DFT results

KPtCu (Cmcm) | r2SCAN | density: 6.72 g/cm³ | cohesive energy: 3.06 eV/atom
Cs2Te5 (Cmcm) | r2SCAN+rVV10 | energy of formation: -0.69 eV per atom